{"formula": "Si with 1×10¹⁵ cm⁻³ Al at +0.35% strain", "xc": "effective-mass theory with HSE06 parameters and dopant level, in ionisation statistics", "freeze-out temperature [K]": 80.2}
{"formula": "InP with 2×10¹³ cm⁻³ Mg at +0.5% strain", "xc": "effective-mass theory with HSE06 parameters and dopant level, in ionisation statistics", "freeze-out temperature [K]": 40.9}